Y3Cu2 (Cmmm, No. 65), (100) slab, 8.9 Å thick layer by r2SCAN meta-GGA => work function Φ 3.16 eV
V2GaC (R-3m), (11-20) surface, 7.3 Å film by DFT (PBEsol) => work function Φ 3.86 eV